formula & space group & system & theory & remark & energy of formation [eV] \\
\hline
C₅Hf₅NTi & P2/m & neutral Cᵢ defect, 24-atom cell, from the pure elements & DFT-PBEsol & - & 3.9 \\
AuNi₅Se₈ & F-43m & neutral V_Se defect (next to 4 Ni), 28-atom cell, from the pure elements & DFT-HSE06 & doubtful: it includes the strain energy of another functional's geometry & 1.2 \\
Ta3InB2 & P63/mmc & neutral In vacancy, 36-atom cell, from the pure elements & DFT-PBEsol & - & 3.4 \\
Ge₄SeSn₄Te₇ & P1 & neutral Se_Te defect (site 3 of 7), 32-atom cell, from the pure elements & SG4 & doubtful: it includes the strain energy of another functional's geometry & 0.0 \\
F₆K₄Pb & R-3c & neutral V_Pb defect, 44-atom cell, from the pure elements & DFT (LDA) & doubtful: it includes the strain energy of another functional's geometry & 3.6 \\
AlGa₂Rh₄Y & R-3m & neutral Rh_Ga defect, 32-atom cell, from the pure elements & DFT-r2SCAN & - & 1.7 \\
Al₃LaPt₂ & P6/mmm & neutral V_La defect, 36-atom cell, from the pure elements & MACE-MPA-0 (machine-learned potential) & - & 3.9 \\
CaCu₂Ge₂Sc & P-3m1 & neutral Cu_Sc defect, 24-atom cell, from the pure elements & WC & doubtful: it includes the strain energy of another functional's geometry & 2.8 \\
Ba4Ga3Ge & Pmm2 & neutral Ge vacancy, 32-atom cell, from the pure elements & DFT-PBEsol & - & 1.7 \\
F₆HgLiRb & P312 & neutral Fᵢ defect, 27-atom cell, from the pure elements & r²SCAN+SOC & - & -0.3 \\
Ge₅Si₇ & P2 & neutral V_Si defect (site 2 of 5), 48-atom cell, Ge-rich & r²SCAN+SOC & doubtful: it includes the strain energy of another functional's geometry & 3.5 \\
CsAgZrF6 & P312 & neutral F vacancy, 54-atom cell, from the pure elements & DFT-HSE06 & doubtful: it includes the strain energy of another functional's geometry & 5.4 \\